compound & theory & shortest Br–Ti bond length between adsorbate and surface [angstrom] \\
\hline
atomic Br adsorbed on Si/Ti-terminated C54-TiSi2(131) (axes a < b < c) & rev-vdW-DF2 & 2.39 \\